crystal  space group  method  remark  ΔEf [eV/atom]  measured
Ge1 Pd2 Si1  P2_1, no. 4  BLYP  doubtful: it includes the strain energy of another functional's geometry  -0.08  -
monoclinic wolframite-type copper tungstate  P2/c, no. 13  GGA-PBEsol  not the ground state  -1.61  CuWO4 (P-1): formation enthalpy -1.9088 eV/atom (298 K)
Au1 Pt2  I4/mmm, no. 139  optB88-vdW  doubtful: it includes the strain energy of another functional's geometry  0.06  -
Au4 La1 Mg1 Zn2  R-3m, no. 166  vdW-DF-cx  doubtful: it includes the strain energy of another functional's geometry  -0.52  -
Fe2Pd7  Fmmm  GGA-PBEsol  -  -0.08  -
Mo1 W8  I4/mmm, no. 139  PET-OMat-S (machine-learned potential)  -  0.00  -
C2 Ge1 Si3  Cmc2_1, no. 36  RPA@r²SCAN  -  0.02  -
Ca1 Ga2 Sn1  Pnma, no. 62  GGA-PBEsol  -  -0.39  -
Al3 Ca2 Pt1  R-3m, no. 166  GGA-PBEsol  -  -0.63  -
boron monoselenide  Fmm2, no. 42  r²SCAN+D3(BJ)  -  -0.20  -
Ge3 Sc4  I-43d, no. 220  PET-OMAD-S (machine-learned potential)  -  -0.89  -
Ag2 Ga1 Sc4 Zn1  R-3m, no. 166  LDA  doubtful: it includes the strain energy of another functional's geometry  -0.43  -
S6 Se1 Sn4 Te1  R3m, no. 160  GGA-PBEsol  -  -0.38  -
F5 Na1 O1 Rb2 Zr1  I4mm, no. 107  r²SCAN  -  -3.40  -
Cs2CuAgO2  Fmmm  r²SCAN+D3(BJ)  -  -0.97  -
BaCa2ScTi2O9  P-3m1  r²SCAN  -  -3.25  -